At the HSE06 trap levels in a multiphonon trap-assisted tunnelling and Tsu-Esaki device model level, isolated zirconium in 2-nm-thick HfO₂ atop 1.4-nm-thick SiO₂ shows a decimal logarithm of the gate current per unit area in amperes per square centimetre of -3.35.